[HSE06+D3(BJ)] Cr2Te2BrI [Pmm2], sheet, 1 layer (remark: doubtful: it includes the strain energy of another functional's geometry): E_form = -0.74 eV/atom
[optPBE-vdW] MnFe₇Pt₃Ni₃ [P4mm, no. 99]: E_form = -0.05 eV/atom
[PBEsol] PtZnIn [F4̄3m, no. 216]: E_form = -0.37 eV/atom
[HSE06] keithconnite (Pd₂₀Te₇): E_form = -0.50 eV/atom
[HSE06] RbMnP [P4/nmm, no. 129] (remark: doubtful: it includes the strain energy of another functional's geometry): E_form = -0.22 eV/atom
[r2SCAN+SOC] Ta₃Mo [P4/nmm, no. 129] (remark: doubtful: it includes the strain energy of another functional's geometry): E_form = -0.11 eV/atom
[r2SCAN] CdSnP₂ chalcopyrite: E_form = -0.17 eV/atom [observed: formation enthalpy = -89.8 kJ/mol, or -0.233 eV/atom]
[rMS-RPBEl] MoMnFeAl [F4̄3m, no. 216] (remark: doubtful: it includes the strain energy of another functional's geometry): E_form = -0.21 eV/atom
[PBEsol] CoNi₅Al₉ [R3, no. 146]: E_form = -0.60 eV/atom
[r2SCAN] CoPdNi2 [P-6m2] (remark: doubtful: it includes the strain energy of another functional's geometry): E_form = 0.07 eV/atom
[PBEsol] Cd₂Ge₂PBi₂As [C2, no. 5]: E_form = 0.10 eV/atom
[LDA] WIr₂In [P4/mmm, no. 123] (remark: doubtful: it includes the strain energy of another functional's geometry): E_form = -0.22 eV/atom
[r2SCAN] Ca₂Au₂Cu [Immm, no. 71]: E_form = -0.61 eV/atom
[HSE06] BaSiTe₃ [P1̄, no. 2]: E_form = -0.87 eV/atom
[PBEsol] Ru₆Co₆Cu₃Ni [Fmm2, no. 42]: E_form = 0.22 eV/atom
[MACE-MPA-0 (machine-learned potential)] Ca₂Ir₂GaAl [C2/c, no. 15]: E_form = -0.61 eV/atom
[r2SCAN+D3(BJ)] HfSnS₄ [C2/c, no. 15]: E_form = -1.19 eV/atom
[OFR2] IrPtNi₂Al₄ [I4mm, no. 107] (remark: doubtful: it includes the strain energy of another functional's geometry): E_form = -0.79 eV/atom
[vdW-DF] Pd₃Ag₂Sn [Cmmm, no. 65] (remark: doubtful: it includes the strain energy of another functional's geometry): E_form = -0.17 eV/atom
[r2SCAN] CaZnSi2N4 [I-4]: E_form = -1.07 eV/atom
[r2SCAN] Zr₄Ta₂Si₅ [C2/m, no. 12]: E_form = -0.42 eV/atom
[r2SCAN+SOC] HfAuIn [I4/mmm, no. 139] (remark: doubtful: it includes the strain energy of another functional's geometry): E_form = -0.42 eV/atom
[r2SCAN] MgHg3ZnTe5 [R3m]: E_form = -0.43 eV/atom
[r2SCAN] Zr₄NiAg [P4/mcc, no. 124]: E_form = -0.15 eV/atom
[PBEsol] Ta₃Nb₃Ga₂N₂ [Cm, no. 8]: E_form = -0.78 eV/atom
[LDA] Al₂Si₂S₅O [Cm, no. 8]: E_form = -1.21 eV/atom
[HSE06] Ti₂IrGe₂ [C2/m, no. 12] (remark: doubtful: it includes the strain energy of another functional's geometry): E_form = -0.69 eV/atom
[PET-MAD-S 1.6 (machine-learned potential)] Cs₃KLi₂Sb₂ [Pm, no. 6]: E_form = -0.59 eV/atom
[PET-OMAD-S (machine-learned potential)] Mg4Hf4Cu3AgIn4 [P-43m]: E_form = -0.05 eV/atom
[r2SCAN] Ca₂MgInO [P4/mmm, no. 123]: E_form = -1.43 eV/atom
[r2SCAN] Ta3VB4 [Cm]: E_form = -0.84 eV/atom
[r2SCAN+SOC] Hf2Zr2SiC2 [Cmcm] (remark: doubtful: it includes the strain energy of another functional's geometry): E_form = -0.91 eV/atom